Computed values

At the rev-vdW-DF2//r2SCAN+rVV10 level, SiHCl3 adsorbed on the amorphous SiO2 surface carrying 4.1 OH per square nanometre (coverage 0.69 × 10¹⁴ cm⁻², molecular state) (remark: the same calculation in r2SCAN+rVV10 missed its lab check; one small patch, and a learned potential made the glass; the surface is metastable, as it has a lower form) shows an adsorption energy, negative when adsorption is favourable of -0.58 eV.

At the RPBE-D3//r2SCAN+rVV10 level, BF3 adsorbed on silicon (100)-(2×1) with one OH and one H on every dimer, the OH groups lined up on the same side of the row (coverage 0.85 × 10¹⁴ cm⁻², molecular state) (remark: not checked against measurements) shows an adsorption energy, negative when adsorption is favourable of -0.59 eV.

At the ωB97M-V//r2SCAN+rVV10 level, XeF2 on chlorinated monoclinic HfO2(-111) with 2.3 singly coordinated (terminal) and 6.9 bridging Cl per nm² (coverage 0.76 × 10¹⁴ cm⁻², molecular state) (remark: not checked against measurements; at best metastable, as a reacted form is lower in r2SCAN+rVV10) shows an adsorption energy, negative when adsorption is favourable of -0.38 eV.